Cl substituting for Si at the coincidence interface of Si-terminated CoSi2(111) with N-terminated wurtzite AlN(000-1), substituting for Si 1.0 Å from the interface plane, one solute atom per 1.10 nm², matched at 9:13 surface cells, rotated by 13.9°, AlN strained by 0.7% and 0.7% by DFT-r2SCAN (remark: not checked against measurements; an idealized interface, with no sites tried inside the AlN; may not be fully relaxed) -> segregation energy E$_{seg}$ (zero: solute substituting in bulk CoSi$_2$, negative: bound) -1.33 eV
lanthanum-doped wurtzite GaN (8.33% of cation sites), (0001) film at -2% biaxial strain, one quasi-random Ga44La4N48 cell by DFT (LDA) (remark: not checked against measurements) -> longitudinal bulk acoustic wave velocity along the c axis, open circuit 7.56 km s⁻¹
HfZrO4 (Cmmm), Mg on Hf's site by r2SCAN with HSE06 band edges + a polaron self-interaction correction (remark: such peaks were too low in GaN) -> photoluminescence peak energy for radiative recombination of a conduction-band electron with the defect in charge state -1 2.88 eV
gas-phase dissociation SnMe2(vinyl) → SnMe(vinyl) + CH3 by ωB97M-V//ωB97X-D3(BJ) (remark: not checked against measurements) -> D_0 1.60 eV
niobium disilicide (No. 180), 0.2 at.% excess Nb by PBEsol + dilute-defect thermodynamics (remark: the same calculation in r2SCAN missed its lab check on diffusion in compounds) -> total effective activation energy (vacancy formation plus migration) for diffusion perpendicular to the c axis by Si vacancies at 300 °C 1.91 eV, effective activation energy of diffusion perpendicular to the c axis at 300 °C, Si interstitial mechanism, formation and migration included 4.98 eV
4H-SiC (P63mc) with P on 1.56% of the C sites (7.6×10²⁰ cm⁻³), periodic array of neutral dopants, site beside 4 Si (hexagonal), at the undoped r2SCAN lattice, site symmetry 3m, no spin-orbit coupling by HSE06 on r2SCAN geometries (remark: this method missed its lab check; another form is close in energy, and other methods may prefer it) -> E$_F$ − E$_V$ 3.340 eV, electron optical mass 0.410 m_0, unscreened free-carrier plasma energy 1.59 eV
gaseous Mg(O2CH)2, name: bis(formato)magnesium by ωB97M-V without VV10//ωB97X-D3(BJ) (remark: not checked against measurements) -> orientationally averaged static electronic polarizability 7.41 Å³
gaseous ZnC5H13NO in the saturated vapor over solid Zn4(dmae)4(Me)4, molecular crystal, space group P42/n, 2 formula units per primitive cell by PBE0-D4//rev-vdW-DF2 (remark: the same calculation in rev-vdW-DF2 missed its lab check on differences between like compounds; melting and decomposition are ignored; this method overstates metal-organics' vapor pressures, on average over tenfold) -> mole fraction at the temperature giving a vapor pressure of 1 Torr 0.034
N(CH$_3$)$_2$(ads) on CoAl(110), mixed Al–Co termination, 0.91 nm² cell by RPBE//rev-vdW-DF2 (remark: not checked against measurements; the surface itself rearranges; at best metastable in rev-vdW-DF2; a forced packing, past saturation) -> Ē_f per adsorbate (θ = 8.8 nm⁻², zero of energy: CH$_4$(g), NH$_3$(g), H$_2$(g)) 5.51 eV
gas-phase reaction GaH2(NHtBu) → GaH + tBuNH2 by PBE0-D3(BJ) -> size of the imaginary frequency along the reaction coordinate at the transition state 1407 cm^-1, transition-state Ga-H bond length (bond being broken) 1.653 Å, transition-state Ga-N bond length (bond being broken) 1.993 Å, N···H separation in the TS structure for the nascent bond 1.518 Å
amorphous SiO$_2$ with 4.1 OH per 100 Å² of surface, bis(ethylcyclopentadienyl)ruthenium adsorbed on a full inhibitor layer of 2,2,6,6-tetramethyl-3,5-heptanedione (enol) (bound by Hthd + OH* → C11H19O2* + H2O; 1.4 per nm²), less one molecule per cell,, 1.45 nm² cell by transition-state theory on optB88-vdW//r2SCAN+rVV10 (remark: not checked against measurements; one patch of a glass that a learned potential made; the slab has a lower form; with estimated vibrations) -> Arrhenius activation energy E$_a$,des for desorption of the intact molecule, T = 250 °C 1.26 eV, log10 k$_{des}$ (k$_{des}$ in s⁻¹) for desorption of the intact molecule at 150 °C 3.3, log10 k$_{des}$ (k$_{des}$ in s⁻¹) for desorption of the intact molecule at 250 °C 6.2, log10 k$_{des}$ (k$_{des}$ in s⁻¹) for desorption of the intact molecule at 350 °C 8.1
gallium arsenide, Sc$_{\mathrm{Ga}}$ defect, neutral by DFT-PBEsol (remark: from a small supercell, whose images affect the defect strongly) -> onsite force constant Φ$_{ii}$ of the scandium atom along any direction 9.6 eV/Å²
reaction H2* + Cl* → HCl* + H* on Mo/Si-terminated tetragonal MoSi2(110) by harmonic transition-state theory on r2SCAN+rVV10//rev-vdW-DF2 (remark: the same calculation in rev-vdW-DF2 missed its lab check on barriers) -> common logarithm of the rate constant of the forward reaction in s⁻¹ per site, at 200 °C and unit coverages -2.3, common logarithm of the rate constant of the forward reaction in s⁻¹ per site, at 300 °C and unit coverages 0.2, common logarithm of the rate constant of the forward reaction in s⁻¹ per site, at 400 °C and unit coverages 2.0, 300 °C reverse rate constant per site at unit coverages, log10(k/s⁻¹) 11.4
a single Ir adatom on W(110), with half a layer of O in threefold hollows (2×1) by transition-state theory on RPBE with r2SCAN+rVV10's prefactor (remark: the same calculation in r2SCAN+rVV10 missed its lab check on barriers; the prefactor is assumed, and may be tenfold off) -> jump rate per path in the next-easiest direction after the easiest at 25 °C 1.5e-27 s⁻¹, jump rate per path in the next-easiest direction after the easiest at 100 °C 1.1e-19 s⁻¹, jump rate per path in the next-easiest direction after the easiest at 250 °C 9.8e-11 s⁻¹, jump rate per path in the next-easiest direction after the easiest at 400 °C 9e-06 s⁻¹
suspended 5-cation-layer-thick membrane cut parallel to the (011) plane of polar orthorhombic HfO$_2$ (Pmn2_1), indexed on a 3.4 × 5.1 × 3.8 Å cell, bare, faces named by its polarization as cut by r2SCAN+rVV10 (remark: not checked against measurements; the film left that phase as it relaxed, and what it became depends on the search; the k-mesh can miss a band edge) -> ionization energy (IE) of the surface toward which the polarization points 6.77 eV, ionization potential of the negatively polarized surface 6.77 eV, electron affinity (EA) on the face with positive polarisation charge 2.52 eV, electron affinity of the negative polar surface 2.52 eV, calculated energy gap (counting any surface states) 4.25 eV
Cu (Fm-3m), cleavage through a sheet of Ag on Cu sites in the (111) plane, 4.52 Ag per nm² or 1 per 4 primitive cells of the plane, neutral cell, cut between atomic planes 2.06 Å apart by PBEsol on rescaled r2SCAN geometries (remark: not checked against measurements) -> relaxed cleavage energy (sum over both faces) 2.91 J m-2
a 5-atom Ag cluster on bare Si(100), with buckled dimers (p(2×2)), unreacted with the surface by rev-vdW-DF2 (remark: the same calculation in r2SCAN+rVV10 missed its lab check) -> energy of the heaped or upright form less the flat-lying form 0.90 eV
otherwise H-passivated 4H-SiC(0001) surface with bilayer-high steps, reaction C3H8(g) → CH(CH3)2* + H* (dissociative adsorption; CH(CH3)2 goes to the Si atom and H to the C atom) at an atom of a step's edge and the lower terrace's nearest (bare C and bare Si), 2.62 nm² cell by r2SCAN+rVV10 (remark: this method missed its lab check on barriers) -> activation energy with respect to the adsorbed reactant 0.66 eV, apparent activation energy (TS relative to the separated reactants) 0.34 eV, ΔE‡_rev 2.61 eV, effective energy barrier (largest climb from any state to any later state on the path) 0.66 eV
gaseous Ir(acac)(chd)⁺, doublet, cation of: (acetylacetonato)(1,3-cyclohexadiene)iridium by ωB97X-D3(BJ) -> Ir(center)–O(ligand) distance 2.007 Å, length of the shortest bond between central Ir and ligand C 2.130 Å, longest centre–ligand distance r$_{max}$(Ir–C) 2.162 Å, O–Ir–O angle 90 °, O-Ir-chd angle 135 degrees
rutile platinum dioxide (No. 136), r2SCAN structure by LAK + Boltzmann transport with a constant mean free path (remark: the same calculation in r2SCAN missed its lab check; it has a gap, or nearly one, in some functional, so may be no metal; the lattice has imaginary phonons at 295 K in one or more functionals; a component's sign depends on the scattering that is assumed) -> ordinary R$_H$ (B ∥ a, B → 0, 295 K) -42.1 ×10⁻¹⁰ m³/C, low-field ordinary R$_H$ (295 K, H ∥ c) 1.50 ×10⁻¹⁰ m³/C, direction-averaged initial slope dρ_H/dB of the ordinary Hall resistivity at 295 K (negative if electron-like) -27.6 ×10⁻¹⁰ m³/C
overall reaction RuH$_2$(PF$_3$)$_4$(g) + 6 Al(C$_2$H$_5$)$_3$(g) = RuAl$_6$(s) + 4 PF$_3$(g) + 18 C$_2$H$_4$(g) + 10 H$_2$(g) by r2SCAN+rVV10//rev-vdW-DF2 (remark: this method missed its lab check, putting depositions too far uphill) -> ΔE$_{rxn}$ (electronic) 18.62 eV, Δ$_r$G at 200 °C, p$_i$ = 1 bar for every gas 0.20 eV, Δ$_r$G at 300 °C, p$_i$ = 1 bar for every gas -3.05 eV, Δ$_r$G at 400 °C, p$_i$ = 1 bar for every gas -6.26 eV
dissociation step Mo(HCl)(NH)Cl$_4$(ad) → Mo(NH)Cl$_4$(ad) + HCl(ad) on β-Mo$_2$N(001) with mixed Mo/N termination by harmonic transition-state theory on optB88-vdW//rev-vdW-DF2 (remark: the same calculation in rev-vdW-DF2 missed its lab check on barriers) -> log10(k$_1$/s⁻¹), forward step, T = 200 °C 6.2, log10(k$_1$/s⁻¹), forward step, T = 300 °C 7.3, log10(k$_1$/s⁻¹), forward step, T = 400 °C 8.0, 300 °C reverse rate constant per site at unit coverages, log10(k/s⁻¹) -5.9
low-density a-InGaZnO$_4$ model with ρ = 5.24 g·cm⁻³, O atom (bonded to 1 In, 1 Ga and 1 Zn; 2.88 Å from the defect) at an O vacancy holding one H (charge -1; as H on metal; the missing O was bonded to 1 In, 1 Ga and 1 Zn; nearest metals Ga at 1.7 Å, Zn at 1.9 Å, Zn at 2.9 Å, In at 3.2 Å and In at 3.6 Å) by DFT-r2SCAN (remark: not checked against measurements; a learned potential made the glass; it may ionize in a larger cell; metals trap two of the electrons, and in HSE06 such forms are almost never as stable as charge +1; without the cell's charged background, about 0.2 eV higher per unit of positive charge; with the core hole its sign may differ) -> initial-state ΔBE(O 1s) vs. the O mean in the defect-free film -0.08 eV, initial-state contribution to the O 1s binding energy shift, referenced to the same atom with no defect present 0.08 eV
amorphous Si2N2O, one Kr atom, at one cell's lowest site, centred 3.21 Å from the nearest atom of the undisturbed glass, closest contact Kr to O 3.26 Å by r2SCAN+rVV10 (remark: not checked against measurements; a learned potential made the glass) -> E$_{sol}$ (vs. free gas, < 0 if bound) -0.32 eV, change in zero-point energy on dissolution 0.01 eV
wet-etch step in which aqueous F⁻ breaks the Si-C bond of the SiC or SiCO model cluster Si(OH)$_2$F-CH$_2$SiH$_3$, 3 further explicit waters, etchant at 1 mol/L, associative path by ωB97M-V/C-PCM//B3LYP-D4 (remark: this method missed its lab check) -> Gibbs free energy of the reactant complex relative to the separated reactants at 25 °C 9.3 kJ mol⁻¹, G(TS1) − G(separated reactants) for Si–F formation at 25 °C 30.0 kJ mol⁻¹, free energy of the adduct intermediate relative to the isolated reactants at 25 °C 11.0 kJ mol⁻¹, ΔG$_{TS2}$ relative to the free reactants (Si-C breaking with H transfer, T = 25 °C) 132.7 kJ mol⁻¹, relative Gibbs energy of the post-reaction complex (25 °C, separated reactants as zero) -81.2 kJ mol⁻¹
an extra Al atom in amorphous Si2N2O, Fermi level at mid-gap by DFT-r2SCAN (remark: not checked against measurements; a learned potential made the glass; the guest binds to a flaw of the glass in some cells) -> thermodynamically stable charge state 1 e
EtSH adsorbed on fluorinated bixbyite In2O3(111), with 3.4 bridging F per nm², coverage 0.56 per nm², intact by r2SCAN+rVV10 -> Q$_{Bader}$(adsorbate), net 0.14 e, shift in the local vacuum level above the surface upon adsorption -0.48 eV
N2H4(ads) → NH2NH(ads) + H(ads) on Mo(110) at a NH precoverage of 7.1 nm⁻², 1.12 nm² surface supercell by optB88-vdW//rev-vdW-DF2 (remark: not checked against measurements; the layer rearranges into a lower form than its reference; the layer has a lower arrangement that the search missed; the search may have missed a lower arrangement of the layer) -> reaction energy at infinite separation of the adsorbed species -1.17 eV
adlayer of Me-amd on Ni/Si-terminated NiSi(111), 1.54 nm² cell, Me-amd: N,N'-dimethylacetamidinate by RPBE//rev-vdW-DF2 (remark: not checked against measurements; the surface itself rearranges; a forced packing, past saturation) -> Ē_f per adsorbate (θ = 5.2 nm⁻², zero of energy: CH$_4$(g), NH$_3$(g), H$_2$(g)) 7.23 eV
wurtzite GaN with Yb on 16.7% of the cation sites, stress-free, one quasi-random Ga40Yb8N48 cell, uniform polarization reversal through the layered hexagonal structure by DFT-PBEsol (remark: not checked against measurements) -> ferroelectric switching barrier 330.1 meV per formula unit, energy of the polarization-reversed state with respect to the starting state, for a fixed dopant arrangement 1.6 meV per formula unit, c-axis spontaneous polarization, half the polarization change on switching 122.2 μC cm⁻²
copper dialuminide (No. 140), isolated 1.84 nm thick (110) slab, 17 atomic layers, both faces Al-terminated and cut 1.35 Å above the next Al layer, with 4.9 O atoms/nm² adsorbed in an ordered layer on the top face, 300 K, current along [001], by projection on atomic spheres by DFT-r2SCAN -> G$_{layer}$/G$_{total}$ (ballistic, layer 6 from the top, Al) 2.9 %, G$_{layer}$/G$_{total}$ (ballistic, layer 7 from the top, Cu) 14.1 %, G$_{layer}$/G$_{total}$ (ballistic, layer 8 from the top, Al) 2.5 %, G$_{layer}$/G$_{total}$ (ballistic, layer 9 from the top, Al) 5.1 %, G$_{layer}$/G$_{total}$ (ballistic, layer 10 from the top, Al) 2.4 %, G$_{layer}$/G$_{total}$ (ballistic, layer 11 from the top, Cu) 13.3 %
antiparallel bilayer of PtS2 on H-MoTe2 midway between AbA BaC and AbA CbA stacking, sites lettered from the bottom, anions in capitals, strained to a common lattice by rev-vdW-DF2 (remark: not checked against measurements; sensitive to the choice of valence shells) -> relative stacking energy (AbA BaC set to zero) 25.43 meV per unit cell, interlayer spacing d (between the facing atomic planes) 3.263 Å